## Ga2Al2B2AsP5 (C2)
r²SCAN results
remark: doubtful
effective mass of electrons: 0.35 mₑ